| Compound | System | Theory | Remark | Result |
|---|---|---|---|---|
| P on a Si site at the Σ5 (210)[001] symmetric tilt grain boundary of CaF2-type NiSi2 | in the boundary plane on an Si site, 1 solute per 1.30 nm² | DFT (r2SCAN) | not checked against measurements | impurity segregation energy with respect to a substitutional lattice site in bulk NiSi2 (negative if bound) -0.40 eV |
| Cl substituting for Ni at the metastable form of the coincidence interface of Si-terminated NiSi2(111) with N-terminated TiN(111) | solute coverage 1 atom per 0.88 nm², 7:12 coincidence cell, 10.9° rotation, TiN strained -2.8% and -2.8% | DFT-PBEsol | not checked against measurements; an idealized interface, with no sites tried inside the TiN; the clean interface may be only metastable; the solute relaxes over 1 Å off that site | solute binding energy at the most stable site relative to a substitutional site in bulk NiSi2, negative if bound -4.09 eV |